Calculated properties

We ran r²SCAN on a Ta$_5$N$_6$(10$\bar{1}$2) slab [#193] (top layer N, then Ta, N and Ta) and found that its isotropic part of the surface stress tensor (positive for tension) is 0.8 N/m. When a C15 SrIr$_2$(100) slab (top layer half a plane of Ir, then Sr) is calculated with r²SCAN, the isotropic part of the surface stress tensor (positive for tension) is 1.7 N/m. We ran r²SCAN on the (110) surface of TaRuRhZn [F-43m] (ending in TaRuRhZn over TaRuRhZn) and found that its isotropic part of the surface stress tensor (positive for tension) is 3.5 N/m. We ran r²SCAN on a ScVO$_2$(SeO$_3$)$_2$(001) slab [#14] (top layer O$_2$Se, then O) and found that its isotropic part of the surface stress tensor (positive for tension) is 0.4 N/m. We ran r²SCAN on the (100) surface plane of Bi$_2$(SeO$_3$)$_2$(SeO$_4$) [#15] (top layer O, then O and Bi) and found that its isotropic part of the surface stress tensor (positive for tension) is -0.2 N/m. We ran r²SCAN on the (001) surface of Pt2RhSb [P4/mmm] (ending in half a plane of RhSb over 2 Pt) and found that its isotropic part of the surface stress tensor (positive for tension) is 2.9 N/m. When the (114) surface of AgIn3P2Se2 [P-4m2] (ending in AgIn3P2Se2 over AgIn3P2Se2) is calculated with r2SCAN+rVV10, the isotropic part of the surface stress tensor (positive for tension) is 0.5 N/m. We ran r²SCAN on a L21 Ni$_2$TiSn(100) slab (top layer half a plane of Ni, then TiSn) and found that its isotropic part of the surface stress tensor (positive for tension) is 1.4 N/m. When a CaSnP(001) slab [#129] (top layer Ca, then P) is calculated with r2SCAN+rVV10, the isotropic part of the surface stress tensor (positive for tension) is 0.8 N/m. We ran r²SCAN on the (10-14) surface of Ba6Ga5N [R-3c] (ending in Ba over Ba and 2 Ga) and found that its isotropic part of the surface stress tensor (positive for tension) is 0.8 N/m. When a Ca$_2$Rh$_2$Ga$_3$Sn(010) slab [#8] (top layer Ca$_2$Rh$_2$Ga$_3$Sn, then Ca$_2$Rh$_2$Ga$_3$Sn) is calculated with r²SCAN, the isotropic part of the surface stress tensor (positive for tension) is 1.3 N/m. When a Sc$_4$AsS$_2$(001) slab [#63] (top layer half a plane of ScAs, then Sc) is calculated with r²SCAN, the isotropic part of the surface stress tensor (positive for tension) is 0.5 N/m. When a Sc$_2$CuAl(100) slab [#123] (top layer half a plane of CuAl, then 2 Sc) is calculated with r²SCAN, the isotropic part of the surface stress tensor (positive for tension) is 1.4 N/m. We ran r²SCAN on a vanadium(III) sulfide(11$\bar{1}$) slab [#2] (top layer 3 S, then 4 V) and found that its isotropic part of the surface stress tensor (positive for tension) is 0.5 N/m. When a U$_2$SbN$_2$(101) slab [#139] (top layer half a plane of Sb, then N) is calculated with r²SCAN, the isotropic part of the surface stress tensor (positive for tension) is 0.1 N/m. We ran r²SCAN on a SrCeI$_4$(110) slab [#15] (top layer SrI, then I) and found that its isotropic part of the surface stress tensor (positive for tension) is 0.2 N/m. We ran r²SCAN on a TmNiB$_4$(100) slab [#55] (top layer B (out of TmNiB$_2$), then B, TmNiB (out of TmNiB$_2$) and B) and found that its isotropic part of the surface stress tensor (positive for tension) is 0.7 N/m. We ran r2SCAN+rVV10 on a gadolinium ditelluride(111) slab [#129] (top layer Gd, then Te) and found that its isotropic part of the surface stress tensor (positive for tension) is 1.7 N/m. When a Sc$_3$AsTe$_3$(10$\bar{1}$0) slab [#176] (top layer Te, then Sc) is calculated with r2SCAN+rVV10, the isotropic part of the surface stress tensor (positive for tension) is 0.4 N/m. When the (010) surface of InGaBr4 [P2/c] (ending in 2 Br over In) is calculated with r2SCAN+rVV10, the isotropic part of the surface stress tensor (positive for tension) is -0.1 N/m. When the (010) surface of ZrCu [P21/m] (ending in ZrCu over ZrCu) is calculated with r²SCAN, the isotropic part of the surface stress tensor (positive for tension) is 1.4 N/m. When a KLi$_2$BO$_3$(011) slab [#62] (top layer K, then Li and O) is calculated with r²SCAN, the isotropic part of the surface stress tensor (positive for tension) is -0.1 N/m. We ran r²SCAN on a hcp hafnium(0001) slab [#194] (top layer Hf, then Hf) and found that its isotropic part of the surface stress tensor (positive for tension) is 1.2 N/m. When the (10-10) surface of Mg2PtSi [P63/mmc] (ending in half a plane of Si over Mg2Pt) is calculated with r²SCAN, the isotropic part of the surface stress tensor (positive for tension) is 2.2 N/m. We ran r²SCAN on the (101) surface of YNb2Al4 [I4/mmm] (ending in half a plane of Y over Nb) and found that its isotropic part of the surface stress tensor (positive for tension) is 1.0 N/m. When a CeNiGa$_6$(001) slab [#123] (top layer half a plane of Ce, then Ga) is calculated with r²SCAN, the isotropic part of the surface stress tensor (positive for tension) is 2.6 N/m. We ran r²SCAN on a HfTaSn(101) slab [#139] (top layer half a plane of Ta, then Sn) and found that its isotropic part of the surface stress tensor (positive for tension) is 1.9 N/m. We ran r²SCAN on a Fe$_3$B$_4$(011) slab [#71] (top layer half a plane of Fe, then B) and found that its isotropic part of the surface stress tensor (positive for tension) is 1.9 N/m. When the (110) surface of Sc2ZrCu [P4/mmm] (ending in Sc2ZrCu over Sc2ZrCu) is calculated with r²SCAN, the isotropic part of the surface stress tensor (positive for tension) is 1.2 N/m. When a BaCaSn(100) slab [#62] (top layer Ba, then Ca) is calculated with r²SCAN, the isotropic part of the surface stress tensor (positive for tension) is 0.7 N/m. We ran r²SCAN on the (100) surface of C15 ZrFe2 [Fd-3m] (ending in half a plane of Zr over 2 Fe) and found that its isotropic part of the surface stress tensor (positive for tension) is 1.6 N/m. We ran r²SCAN on a Sr$_2$CaAg$_2$Al$_7$(10$\bar{1}$1) slab [#166] (top layer half a plane of Ca, then Al) and found that its isotropic part of the surface stress tensor (positive for tension) is 1.0 N/m.